DFT results

1. Sr3ZnTaNbO9 in P3m1: SCAN+rVV10 (remark: doubtful: it includes the strain energy of another functional's geometry) mixing enthalpy with respect to P-3m1 Sr3ZnTa2O9 and P-3m1 Sr3ZnNb2O9 -0.043 meV atom⁻¹